DFT results

[HSE06 hybrid DFT] Cs2AgYCl6 (Fm-3m): calculated bandgap = 5.4 eV
[r2SCAN meta-GGA] LiOsF6 (R-3, No. 148): mean atomic volume = 13 Å3/atom
[HSEsol] Sr4CaO5 (I4/m): formation enthalpy = -2.9 eV per atom
[DFT (PBE)] Be2AlCrO5 (Cc): formation enthalpy = -2.5 eV per atom